Computed values

| Formula | Space group | System | Functional | Remark | N↑ − N↓ in the atom's Voronoi cell [electrons] |
|---|---|---|---|---|---|
| 4H-SiC | P63mc | Co on Si's site, 4H polytype, charge 0, spin 1/2, on the hexagonal site of Si, about Cs symmetry, nucleus: C with 3 Si at 1.85 Å and 1 Co at 1.96 Å, 1.96 Å from the atom with the most spin | r2SCAN on HSE06 geometries | may be spin-contaminated | 0.116 |
| c-Si | - | Ga–Sn defect pair (Ga_{Si}–Sn_{Si}), charge 0, spin 1/2, about C3v symmetry, nucleus: Si with 4 Si at 2.35 to 2.36 Å, 5.97 Å from the atom with the most spin, mean of 3 alike | r2SCAN on HSE06 geometries | probably depends on the cell's size | 0.027 |
| zinc-blende SiGe | - | B interstitial defect, an ordered alloy, charge 0, spin 1/2, about Cs symmetry, nucleus: Ge with 1 B at 1.98 Å and 2 Si at 2.32 Å, with the most spin | r2SCAN on HSE06 geometries | this charge is never the stable one | 0.426 |
| β-Si3N4 | - | Ta interstitial defect, charge +2, spin 3/2, about S6 symmetry, nucleus: Ta with 6 N at 2.37 Å, part of the defect and with the most spin | DD-PBE0 on HSE06 geometries | - | 2.241 |